With scalar-relativistic LDA, we obtain for an isolated neutral Lu–Ta atom pair (ΔE = E_pair − ΣE_atom, lowest electronic state identified) (remark: not checked against measurements; lacks spin-orbit coupling, which matters here) an interaction energy at a separation of 1.1 Å of 149.9 eV, an interaction energy at a separation of 1.2 Å of 91.28 eV, an interaction energy at a separation of 1.3 Å of 56.00 eV, an interaction energy at a separation of 1.4 Å of 33.69 eV, an interaction energy at a separation of 1.5 Å of 19.42 eV and an interaction energy at a separation of 1.6 Å of 10.54 eV.